Simulation summary

r2SCAN run on copper (Fm-3m), Mg_Cu at the (111) CTB (remark: not checked against measurements) finished: segregation energy at the site closest to the fault plane (negative = bound) = -0.029 eV
one-shot HSE06 on r2SCAN+rVV10 orbitals and geometries run on (110) slab in vacuum with 10 cation layers cleaved from bulk rock-salt GaN (space group Fm-3m), bare (remark: this method missed its lab check; it may have no barrier to the lower form; only metastable; the k-mesh can miss a band edge) finished: ionization energy from the bulk VBM averaged over both surfaces = 5.75 eV
HSE06 at r2SCAN's lattice run on low quartz (silicon(IV) oxide), (C_{Si} + P_{Si}) complex, charge +1, C1 symmetry finished: ⟨d(C–O)⟩ over 3 O neighbors of the defect C = 1.275 angstrom, minimum P-O bond distance at the defect site = 1.459 angstrom
HSE06 on r2SCAN geometries run on amorphous In-Ga-Zn oxide (In:Ga:Zn = 1:3:2), Ga atom (bonded to 4 O; 3.06 Å from the defect) at an O vacancy holding two H (charge 0; as two H on metals; the missing O was bonded to 2 In and 1 Ga; nearest metals In at 1.8 Å, Ga at 1.8 Å, In at 2.3 Å, Ga at 3.1 Å and Ga at 3.2 Å) (remark: such values missed their lab check; a learned potential made the glass) finished: ⁷¹Ga quadrupolar coupling constant C_Q = 13.2 MHz
LAK on r2SCAN geometries run on low-density non-crystalline InGaZnO4 (mass density 5.24 g/cm³), In atom (bonded to 6 O; to 5 O without the defect; 2.78 Å from the defect) at interstitial H (charge -1; as a hydroxyl; nearest metals Ga at 2.5 Å, In at 2.6 Å, In at 2.8 Å, In at 2.8 Å and In at 3.1 Å) (remark: such values missed their lab check, which had only other elements; a learned potential made the glass; metals trap two of the electrons, and in HSE06 such forms are almost never as stable as charge +1) finished: C_Q(¹¹⁵In) = 222 MHz
ωB97M-V//ωB97X-D3(BJ) run on gas-phase dissociative ionization e⁻ + PCl2(NHtBu) → PCl(NHtBu)⁺ + Cl + 2 e⁻ (remark: not checked against measurements) finished: thermodynamic threshold energy at 0 K = 10.02 eV
r2SCAN+rVV10 run on one Ti atom on free-standing pristine graphene, at 4% biaxial tension, where it lands (remark: the spin state depends on the k-mesh) finished: atomic moment of titanium by Hirshfeld analysis = 1.97 Bohr magnetons, total spin magnetic moment = 2 Bohr magnetons
RPBE on rescaled rev-vdW-DF2 geometries run on Ti-doped Rh(100) (one substitutional Ti in the topmost layer) (remark: the same calculation in rev-vdW-DF2 missed its lab check on pure metals) finished: ΔE_sub (Ti from Ti(s), Rh to Rh(s)) = -1.92 eV, segregation energy relative to the equivalent site 3.7 Å below the surface (negative if this site is favored) = 0.24 eV
transition-state theory on r2SCAN+rVV10 run on Si(001)-(2×1) with H on the surrounding sites and one As atom in the nearest non-bonded equivalent top-layer site, reaction Si2H6(g) → SiH3* + SiH3* (dissociative adsorption) at the two atoms of one dimer (bare Si and bare Si), no H on As, 2.36 nm² cell (remark: this method missed its lab check on barriers) finished: log10 of the number of barrier crossings per second per free site from the gas at 1 Torr, 400 °C = 1.5, log10 of the number of barrier crossings per second per free site from the gas at 1 Torr, 600 °C = 1.7, log10 of the number of barrier crossings per second per free site from the gas at 1 Torr, 800 °C = 1.9, log10 of the number of barrier crossings per second per free site from the gas at 1 Torr, 1000 °C = 2.0, log10(k/s⁻¹) from the adsorbed state at 400 °C = 9.2, log10(k/s⁻¹) from the adsorbed state at 600 °C = 10.0
ωB97M-V/SMD//B3LYP-D4 run on aqueous-phase acidic hydrolysis of the silicon–nitrogen bond by H3O⁺ in silicon nitride modeled as the Si(NH2)F2-NH2 cluster, 3 further explicit waters, etchant at 1 mol/L, associative path (remark: this method missed its lab check) finished: Gibbs energy of the Si–O bond-forming transition state TS4 referenced to infinitely separated reactants at 25 °C = -49.6 kJ mol⁻¹, Gibbs free energy of the fifth intermediate (adduct) relative to the separated reactants at 25 °C = -76.5 kJ mol⁻¹, Gibbs energy of the fifth transition state relative to the separated reactants (Si-N breaks and H transfer, 25 °C) = -18.0 kJ/mol, ΔG of the product complex vs. separated reactants (25 °C) = -112.4 kJ mol⁻¹
r2SCAN run on a-In-Ga-O (cation ratio In:Ga = 1:1), O atom (bonded to 3 In and 1 Ga; 3.95 Å from the defect) at interstitial H (charge -1; as H on metal; nearest metals Ga at 1.7 Å, In at 2.0 Å, Ga at 3.3 Å, In at 3.3 Å and In at 3.4 Å) (remark: such values missed their lab check; a learned potential made the glass; usually not the lowest form at this charge) finished: ¹⁷O C_Q = -3.18 MHz, quadrupolar asymmetry parameter ηQ = 0.48
PBEsol run on MnP-type nickel monosilicide (Pnma), Ge_{Si} (remark: not checked against measurements) finished: formation energy change ΔE_form for a -1.5% hydrostatic change in cell volume = 46 meV, formation energy change ΔE_form for a +1.5% hydrostatic change in cell volume = -45 meV, formation energy shift under -2% in-plane biaxial strain on (001) = 62 meV, formation energy shift under +2% in-plane biaxial strain on (001) = -60 meV, ΔE^f (σ ∥ [100], ε = -1%) = 12 meV, ΔE^f (σ ∥ [100], ε = +1%) = -12 meV
harmonic transition-state theory on RPBE//rev-vdW-DF2 run on Al(N(CH3)2)F* → Al(N(CH3)2)* + F* on the Al/Ni-terminated NiAl(110) surface finished: log₁₀ of the forward rate constant kf (s⁻¹) at 200 °C = 5.7, log₁₀ of the forward rate constant kf (s⁻¹) at 300 °C = 7.1, log₁₀ of the forward rate constant kf (s⁻¹) at 400 °C = 8.1, log10(k_rev/s⁻¹) at 300 °C, per site at unit coverages = 12.6
r2SCAN + one-dimensional multiphonon theory with HSE06 coupling run on monoclinic hafnium(IV) oxide (P21/c), (C_{O} + H_{i}) complex, on the O site with 4 Hf neighbours at a mean 2.20 Å, net spin 1 μB at charge -2 and 0 μB at charge -3 (remark: one charge is never the lowest (negative U); the pair isn't bound at some charges; the host also self-traps holes; from an extrapolated curve; other routes probably dominate; such values missed their lab check badly, and real capture can be far faster) finished: σp (direct multiphonon, 300 K, q = -3) = 3.2e-21 cm²
r2SCAN run on gadolinium-doped AlN, hexagonal BN-like polymorph with planarity enforced, 16.7% cation-site doping, clamped to the wurtzite phase's (0001) plane at 0% biaxial strain, one quasi-random Al40Gd8N48 cell (remark: not checked against measurements) finished: unit-cell edge length a = 3.232 angstrom, cell parameter c = 4.801 angstrom
r2SCAN+rVV10 run on t-HfO2 (101) slab in vacuum (P42/nmc, 6 cation layers), indexed on a 3.6 × 3.6 × 5.2 Å cell, bare, doped with 1 Zr for Hf per 45 Å² cell, dopants in the second cation layer (remark: not checked against measurements; the doped film is only metastable) finished: solution energy (taking up monoclinic ZrO2 and giving off monoclinic HfO2) = -0.050 eV per Zr, doping-induced change in the vacuum level difference (dopant-side surface minus opposite surface) = 0.00 eV